With r2SCAN on HSE06 geometries, we obtain for hafnium-site tantalum in polar orthorhombic HfO2 (Pca2_1) (charge -1, spin 1, about C1 symmetry, nucleus: O with 3 Hf at 2.14 to 2.20 Å and 1 Ta at 2.17 Å, 2.17 Å from the atom with the most spin) (remark: the electron may be partly the host's own; in a test radical the isotropic part was over 25% off the all-electron value) a ¹⁷O Fermi contact term of -1.59 MHz and an anisotropic ¹⁷O hyperfine coupling constant b (A∥ = a + 2b) of 1.18 MHz.